{"formula": "4H-BaRuO3", "sg": "P63/mmc, No. 194", "case": "neutral ruthenium vacancy defect (VRu), 40-atom simulation cell", "xc": "r2SCAN meta-GGA", "remark": "doubtful", "DOS near EF (about ±0.4 eV) [states/eV per atom]": 0.595}